Simulation summary

## 4H-SiC (space group P63mc), Zn on Si's site, 4H polytype, charge +1, spin 3/2, on the hexagonal site of Si, about C3v symmetry, nucleus: C with 4 Si at 1.88 to 1.89 Å, 2.95 Å from the atom with the most spin, mean of 3 alike
DD-PBE0 on HSE06 geometries results
isotropic ¹³C hyperfine coupling a: 2.70 MHz
axial ¹³C hyperfine coupling b (A∥ = a + 2b): 1.73 MHz
net spin on the atom (in its Voronoi cell): 0.047 electrons

## alpha-quartz silica (space group P3$_{2}$21, no. 154), complex formed by B incorporated on the Si sublattice and C incorporated on the O sublattice, charge 0, spin 1/2, about C1 symmetry, nucleus: C with 1 O at 1.38 Å, 1 B at 1.55 Å and 1 Si at 1.85 Å, part of the defect and with the most spin
PBEsol on HSE06 geometries results
isotropic ¹³C hyperfine coupling a: 50.2 MHz
axial ¹³C hyperfine coupling b (A∥ = a + 2b): 67.5 MHz
net spin on the atom (in its Voronoi cell): 0.690 electrons

## Si2N2O (space group Cmc21), C on N's site next to C on N's site, charge +1, spin 1/2, about C1 symmetry, nucleus: C with 3 Si at 1.84 to 1.86 Å, part of the defect, 2.68 Å from the atom with the most spin
r2SCAN on HSE06 geometries results
remark: this charge is never the stable one; in a test radical the isotropic part was over 25% off the all-electron value
isotropic ¹³C hyperfine coupling a: 41.9 MHz
axial ¹³C hyperfine coupling b (A∥ = a + 2b): 20.8 MHz

## cubic diamond (carbon), complex formed by a monovacancy and H in an interstitial position, charge 0, spin 3/2, about C3v symmetry, nucleus: C with 4 C at 1.49 to 1.55 Å, 1.49 Å from the atom with the most spin, mean of 3 alike
HSE06 hybrid DFT results
remark: a state with opposed spins is lower; not HSE06's ground state
isotropic ¹³C hyperfine coupling a: -7.40 MHz
axial ¹³C hyperfine coupling b (A∥ = a + 2b): 1.00 MHz
net spin on the atom (in its Voronoi cell): 0.005 electrons
net s spin on the atom (in its PAW sphere): -0.003 electrons
net p spin on the atom (in its PAW sphere): -0.008 electrons

## alpha-Al2O3 (space group R-3c), interstitial C, charge +3, spin 1/2, about C1 symmetry, nucleus: C with 3 O at 1.36 to 1.38 Å and 1 Al at 2.24 Å, part of the defect and with the most spin
HSE06 hybrid DFT results
remark: a lower, rearranged state exists
isotropic ¹³C hyperfine coupling a: 597 MHz
axial ¹³C hyperfine coupling b (A∥ = a + 2b): 73.1 MHz
net spin on the atom (in its Voronoi cell): 0.650 electrons
net s spin on the atom (in its PAW sphere): 0.088 electrons
net p spin on the atom (in its PAW sphere): 0.366 electrons